DFT results

r2SCAN+rVV10 run on MnNiPdS6 in P312 (remark: not the ground state) finished: density = 4.276 g/cm³, mean NN distance = 2.289 Å, lattice constant a = 5.887 Å, unit cell dimension c = 5.336 Å, ⟨d⟩ from the S site to its 3 NNs = 2.327 Å
r²SCAN run on ScRhZn2 in I4/mmm finished: density = 7.628 g/cm³, mean NN distance = 2.734 Å, lattice constant a = 3.867 Å, unit cell dimension c = 8.112 Å, ⟨d⟩ from the Zn site to its 12 NNs = 2.779 Å